Calculated properties

Task: estimate the HISS result for antisite Ga on the Zn sublattice paired with a Zn vacancy in InGaZnO₄ (indium gallium zinc oxide) (#10) (with its cations ordered, net spin 1 μB at charge 0 and 0 μB at charge -1) (remark: one charge is never the lowest (negative U); such barriers missed their lab check, and real ones can be far lower).
Answer: classical capture barrier from the configuration-coordinate curves (electron capture at charge 0) 0.32 eV, Marcus capture barrier (electron capture at charge 0) 0.38 eV and Marcus capture barrier (hole capture at charge -1) 0.00 eV

Q: What does DFT (PBEsol) give for an ordered alloy with Hf on 1 of 8 Ti sites in TiN (Fm-3m) (neutral Ti7HfN8 cell of symmetry Fm-3m)?
A: The mean lattice constant a (of the host's cell) is 4.249 Å.

Task: estimate the harmonic transition-state theory on optB88-vdW//rev-vdW-DF2 result for MoCl₅* → MoCl₄* + Cl* on Mo(321) already carrying 7.2 × 10¹⁴ CO/cm² (1.11 nm² cell) (remark: the same calculation in rev-vdW-DF2 missed its lab check on clean surfaces' barriers; the layer rearranges into a higher form than its reference, and a lower one may exist; any barrier to entering the layer is left out; may be too fast, as any rise to the separated fragments isn't counted).
Answer: log10 of the reaction probability per collision from the gas (300 °C, if the layer doesn't block it) 0.0

Q: What does r²SCAN+rVV10 give for the reaction PH3(g) → PH2* + H* (dissociative adsorption; PH2 goes to the Al atom and H to the N atom) at two bonded surface atoms (bare Al and bare N) on bare AlN(112̄0) (1.07 nm² cell)?
A: The change in the cell's outward dipole (at the transition state, from the surface before the step) is 0.10 e Å and the change in the cell's outward dipole (with the products adsorbed, from the surface before the step) is -0.33 e Å.